Ba2SrO3 (Cmcm) (at 3 GPa) was studied in r2SCAN+D3(BJ)+SOC, where its volume per atom equals 18.4 Å³/atom.
Within PBEsol, trigonal RhPt$_{2}$Ga$_{2}$ (P$\bar{3}$m1, trigonal) is found to have a volume per atom of 15.2 Å³/atom.